First-principles data

P-3m1 hexagonal La2O3 (0001) film, free-standing, 4 cation layers, 3 O removed per face with 2 F added for each, per 53 Å² cell, 2×2 periodicity, orientation indexed to a = 3.9 Å, b = 3.9 Å, c = 6.1 Å by r2SCAN+rVV10 (remark: not checked against measurements; the film left that phase as it relaxed, and what it became depends on the search; the phase may yet survive in DFT) -> mean F–cation separation for F bonded to 3 cations in the interior of the film 2.64 Å, average net Bader charge of fluorine atoms bonded to 3 cations within the film -0.84 e